First-principles data

Formula, Case, Theory, Remark, Result
solid Os(C8H10O)(acac)2 (C8H10O has SMILES C1=CC2CC=CC(C1)O2), "molecular crystal, SG P-1, 2 f.u./primitive cell, hypothetical packing modeled on the Ru analog", rev-vdW-DF2, "this method missed its lab check on differences between like compounds; melting and decomposition are ignored; this method overstates metal-organics' vapor pressures, on average over tenfold; this functional's sublimation energies depend on the pseudopotentials", log10 of the vapor pressure in Pa (25 °C) -6.4; log10 of the vapor pressure in Pa (125 °C) -0.2; log10 of the vapor pressure in Pa (175 °C) 1.8; log10 of the vapor pressure in Pa (225 °C) 3.4; sublimation temperature at a vapor pressure of 1 Torr 457 K
solid In(C7H13N2)(Me)2 (C7H13N2 has SMILES CN=C(C)C=C(C)[N-]C), "molecular crystal, space group P21212, hypothetical packing copied from the Al analogue", rev-vdW-DF2, "this method missed its lab check on differences between like compounds; melting and decomposition are ignored; this method overstates metal-organics' vapor pressures, on average over tenfold; the real compound may be bridged, and far less volatile; a very soft mode may overstate the entropy and pressure; this functional's sublimation energies depend on the pseudopotentials", log10 of the vapor pressure in Pa (25 °C) -0.1
solid Zr2(NMe2)8, "molecular crystal, SG C2/c, 2 f.u./primitive cell, hypothetical packing modeled on the Hf analog", r2SCAN+rVV10//rev-vdW-DF2, the same calculation in rev-vdW-DF2 missed its lab check on differences between like compounds; melting and decomposition are ignored; a very soft mode may overstate the entropy and pressure, log10 of the vapor pressure in Pa (25 °C) 0.2
solid C7H16BN (SMILES [BH3-][N+]12CCC(CC1)CC2), "crystal of discrete molecules, P213, 4 f.u. per primitive cell", r2SCAN+rVV10//rev-vdW-DF2, the same calculation in rev-vdW-DF2 missed its lab check on differences between like compounds; melting and decomposition are ignored, log10 of the vapor pressure in Pa (25 °C) -1.5; log10 of the vapor pressure in Pa (75 °C) 0.8; log10 of the vapor pressure in Pa (125 °C) 2.5; log10 of the vapor pressure in Pa (175 °C) 3.8; sublimation temperature at a vapor pressure of 1 Torr 385 K
solid Cr(C10H15N)(CO)3 (C10H15N has SMILES CC(c1ccccc1)N(C)C), "molecular crystal, space group P212121, 4 formula units per primitive cell", rev-vdW-DF2, "this method missed its lab check on differences between like compounds; melting and decomposition are ignored; this method overstates metal-organics' vapor pressures, on average over tenfold; this functional's sublimation energies depend on the pseudopotentials", log10 of the vapor pressure in Pa (25 °C) -2.6; log10 of the vapor pressure in Pa (75 °C) 0.2; log10 of the vapor pressure in Pa (125 °C) 2.3; log10 of the vapor pressure in Pa (175 °C) 3.9; sublimation temperature at a vapor pressure of 1 Torr 394 K
solid Mn2(C4H14NSi2)4 (C4H14NSi2 has SMILES C[SiH](C)[N-][SiH](C)C), 1 formula unit per primitive cell of the P-1 molecular crystal, r2SCAN+rVV10//rev-vdW-DF2, "the same calculation in rev-vdW-DF2 missed its lab check on differences between like compounds; melting and decomposition are ignored; the crystal's bond lengths may be wrong, to judge by measurements; a very soft mode may overstate the entropy and pressure", log10 of the vapor pressure in Pa (25 °C) -8.6; log10 of the vapor pressure in Pa (150 °C) -0.1; log10 of the vapor pressure in Pa (200 °C) 2.1; log10 of the vapor pressure in Pa (250 °C) 3.8; sublimation temperature at a vapor pressure of 1 Torr 474 K